CoS2Cl2 in C2/m, no. 12, (0 0 1) facet, 13.9 Å thick film
functional: r²SCAN
remark: doubtful: a missing or small moment may come from starting with too little spin, or none
specific surface energy: 0.44 J/m2

InAsF6 in R-3, no. 148, (11-20) facet, 11.4 Å thick film
functional: r2SCAN+SOC
remark: doubtful: it includes the strain energy of another functional's geometry
specific surface energy: 0.10 J/m2

Pt6Co7 in R-3m, no. 166, (10-11) facet, 4.0 Å thick film
functional: MACE-MPA-0 (machine-learned potential)
specific surface energy: 1.89 J/m2

Fe5TaTi4 in P4/mmm, no. 123, (1 1 0) facet, 4.2 Å thick film
functional: EAM (force field)
specific surface energy: 1.92 J/m2